DFT results

[r²SCAN] Pd₇Sc₂Nb₁₂Mo₈Se₈S₃₂(0001) slab in #160: surface formation energy = 0.04 J m-2
[r²SCAN] hafnium aluminum nitride (Hf₃AlN) in #63, (011) facet: electron work function = 3.76 eV